Task: estimate the DFT (r2SCAN) result for Ag3Cu2 (P4mm).
Answer: a 2.868 angstrom, lattice parameter c 18.21 angstrom, D_calc 9.994 g/cm^3, mean nearest-neighbour distance 2.674 angstrom and shortest interatomic distance d_min 2.465 angstrom

Q: What does hybrid DFT (HSE06) give for SrTl2SnCl6 (R3)?
A: The a is 7.806 angstrom and the lattice parameter c is 19.39 angstrom.